Simulation summary

Calculations on HfPt3S8 [P-3m1, No. 164] (+3% biaxial strain in the (0001) plane) with rVV10 yield a calculated minimum direct band gap of 0.873 eV.